crystal & symmetry & case & theory & remark & quadrupole coupling eQVzz/h of ⁶¹Ni [MHz] \\
\hline
α-Al2O3 & R-3c & interstitial Ni, charge +1, spin 1/2, about Ci symmetry, nucleus: Ni with 6 O at 2.01 to 2.13 Å and 2 Al at 2.18 Å, part of the defect and with the most spin & PBEsol on HSE06 geometries & not checked against measurements & -80.6 \\